Calculated properties

InGaZnO4 (amorphous), O atom (bonded to 1 In and 2 Ga; 1.80 Å from the defect) at interstitial H (charge +1; as a hydroxyl; nearest metals In at 2.3 Å, Ga at 2.4 Å, In at 2.5 Å, Ga at 2.6 Å and Ga at 2.9 Å) by HSE06 on r²SCAN geometries (remark: such values missed their lab check; a learned potential made the glass) -> quadrupole coupling C_Q of ¹⁷O 4.93 MHz
amorphous In-Ga-Zn oxide (In:Ga:Zn = 5:1:6), O atom (bonded to 2 In and 2 Zn at 1.98 to 2.27 Å), defect-free, quenched sample 3 by r²SCAN with semicore states (remark: such values missed their lab check; a learned potential made the glass; the sign means little, as η is near 1) -> quadrupole coupling C_Q of ¹⁷O 2.66 MHz
amorphous In-Ga-Zn oxide (In:Ga:Zn = 2:1:3), O atom (bonded to 2 In and 2 Zn; to 2 In and 1 Zn without the defect; 3.80 Å from the defect) at an O vacancy (charge 0; the missing O was bonded to 2 In and 2 Zn; nearest metals Zn at 1.6 Å, In at 1.7 Å, In at 2.4 Å, Zn at 2.4 Å and Zn at 3.7 Å) by HSE06 on r²SCAN geometries (remark: such values missed their lab check; a learned potential made the glass; the sign means little, as η is near 1) -> quadrupole coupling C_Q of ¹⁷O 3.54 MHz
amorphous In-Ga-Zn oxide (In:Ga:Zn = 1:1:2), O atom (bonded to 1 In, 1 Ga and 1 Zn; 3.76 Å from the defect) at an O vacancy holding two H (charge 0; as two H on metals; the missing O was bonded to 2 In and 2 Zn; nearest metals Zn at 2.1 Å, Zn at 2.2 Å, In at 2.2 Å, In at 2.5 Å and Zn at 3.5 Å) by HSE06 on r²SCAN geometries (remark: such values missed their lab check; a learned potential made the glass) -> quadrupole coupling C_Q of ¹⁷O 5.92 MHz
a-In-Ga-O (cation ratio In:Ga = 1:2), O atom (bonded to 3 Ga; 3.99 Å from the defect) at interstitial H (charge -1; as a hydroxyl; nearest metals Ga at 2.4 Å, In at 2.5 Å, In at 2.8 Å, Ga at 2.9 Å and Ga at 3.0 Å) by HSE06 on r²SCAN geometries (remark: such values missed their lab check; a learned potential made the glass; it may ionize in a larger cell; metals trap two of the electrons, and in HSE06 such forms are almost never as stable as charge +1) -> quadrupole coupling C_Q of ¹⁷O 3.89 MHz
a-In-Zn-O (cation ratio In:Zn = 1:3), O atom (bonded to 3 In and 1 Zn; 3.31 Å from the defect) at interstitial H (charge -1; as H on metal; nearest metals Zn at 1.8 Å, Zn at 1.9 Å, In at 2.1 Å, Zn at 2.9 Å and Zn at 3.0 Å) by HSE06 on r²SCAN geometries (remark: such values missed their lab check; a learned potential made the glass; usually not the lowest form at this charge; the sign means little, as η is near 1) -> quadrupole coupling C_Q of ¹⁷O -1.57 MHz
amorphous In-Ga-Zn-O (In:Ga:Zn = 1:2:1), O atom (bonded to 3 Ga and 1 Zn; 3.22 Å from the defect) at interstitial H (charge -1; as a hydroxyl; nearest metals Ga at 2.5 Å, Ga at 2.6 Å, Ga at 2.6 Å, Ga at 2.6 Å and In at 2.6 Å) by HSE06 on r²SCAN geometries (remark: such values missed their lab check; a learned potential made the glass; metals trap two of the electrons, and in HSE06 such forms are almost never as stable as charge +1) -> quadrupole coupling C_Q of ¹⁷O 2.65 MHz
amorphous In-Ga-Zn-O (In:Ga:Zn = 10:1:1), O atom (bonded to 2 In and 1 Zn at 1.99 to 2.05 Å), quenched sample no. 2, free of defects by r²SCAN with semicore states (remark: such values missed their lab check; a learned potential made the glass) -> quadrupole coupling C_Q of ¹⁷O 4.59 MHz
amorphous In-Ga-Zn-O (In:Ga:Zn = 5:1:3), O atom (bonded to 4 In; 3.51 Å from the defect) at interstitial H (charge -1; as a hydroxyl; nearest metals Ga at 2.4 Å, In at 2.4 Å, In at 2.7 Å, Ga at 2.9 Å and In at 2.9 Å) by LAK on r²SCAN geometries (remark: such values missed their lab check; a learned potential made the glass; the structure isn't a minimum in HSE06; metals trap two of the electrons, and in HSE06 such forms are almost never as stable as charge +1; includes a lasting rearrangement of the glass) -> quadrupole coupling C_Q of ¹⁷O 2.48 MHz
a-In-Ga-O (cation ratio In:Ga = 1:5), O atom (bonded to 1 In and 2 Ga at 1.84 to 2.19 Å), quenched sample no. 1, free of defects by r2SCAN (remark: such values missed their lab check; a learned potential made the glass) -> quadrupole coupling C_Q of ¹⁷O 4.83 MHz, field-gradient asymmetry η 0.85
amorphous In-Ga-Zn oxide (In:Ga:Zn = 4:1:1), O atom (of a hydroxyl; neighbours In at 2.22 Å (which has 6 O), In at 2.28 Å (5 O), In at 2.30 Å (5 O); H at 1.007 Å; 1.01 Å from the defect) at interstitial H (charge +1; as a hydroxyl; nearest metals In at 2.7 Å, Ga at 2.7 Å, In at 2.7 Å, In at 2.8 Å and In at 2.9 Å) by LAK on r²SCAN geometries (remark: such values missed their lab check; a learned potential made the glass) -> quadrupole coupling C_Q of ¹⁷O -4.42 MHz, field-gradient asymmetry η 0.66
amorphous In-Ga-Zn-O (In:Ga:Zn = 1:1:4), O atom (bonded to 1 In, 1 Ga and 2 Zn; 2.85 Å from the defect) (the higher in coupling of 2 such) at an O vacancy (charge 0; the missing O was bonded to 1 Ga and 2 Zn; nearest metals Ga at 1.5 Å, Zn at 1.7 Å, Zn at 1.7 Å, Zn at 3.4 Å and Zn at 3.4 Å) by r2SCAN (remark: such values missed their lab check; a learned potential made the glass) -> quadrupole coupling C_Q of ¹⁷O 3.13 MHz, field-gradient asymmetry η 0.47
amorphous In-Ga-Zn-O (In:Ga:Zn = 2:1:2), O atom (bonded to 1 Ga and 3 Zn; 3.37 Å from the defect) at an O vacancy (charge 0; the missing O was bonded to 1 In, 1 Ga and 2 Zn; nearest metals Zn at 1.6 Å, Ga at 1.8 Å, Zn at 1.8 Å, In at 2.9 Å and Zn at 3.4 Å) by HSE06 on r²SCAN geometries (remark: such values missed their lab check; a learned potential made the glass; the sign means little, as η is near 1) -> quadrupole coupling C_Q of ¹⁷O -2.58 MHz
a-In-Ga-O (cation ratio In:Ga = 3:1), O atom (bonded to 3 In and 1 Ga; 2.89 Å from the defect) at an O vacancy holding one H (charge +1; as H on metal; the missing O was bonded to 2 In and 2 Ga; nearest metals Ga at 2.0 Å, In at 2.1 Å, Ga at 2.3 Å, In at 2.7 Å and Ga at 3.3 Å) by HSE06 on r²SCAN geometries (remark: such values missed their lab check; a learned potential made the glass) -> quadrupole coupling C_Q of ¹⁷O -4.41 MHz
amorphous In-Ga-Zn-O (In:Ga:Zn = 1:4:1), O atom (bonded to 3 Ga; 2.83 Å from the defect) at an O vacancy holding one H (charge -1; as H on metal; the missing O was bonded to 1 In and 2 Ga; nearest metals Ga at 1.7 Å, In at 1.8 Å, Ga at 2.3 Å, Ga at 3.2 Å and Ga at 3.3 Å) by r2SCAN (remark: such values missed their lab check; a learned potential made the glass; metals trap two of the electrons, and in HSE06 such forms are almost never as stable as charge +1) -> quadrupole coupling C_Q of ¹⁷O 5.07 MHz, field-gradient asymmetry η 0.66
amorphous In-Ga-Zn-O (In:Ga:Zn = 2:1:1), O atom (bonded to 1 Ga and 2 Zn at 1.82 to 1.89 Å), quenched sample no. 2, free of defects by HSE06 on r²SCAN geometries (remark: such values missed their lab check; a learned potential made the glass) -> quadrupole coupling C_Q of ¹⁷O 5.47 MHz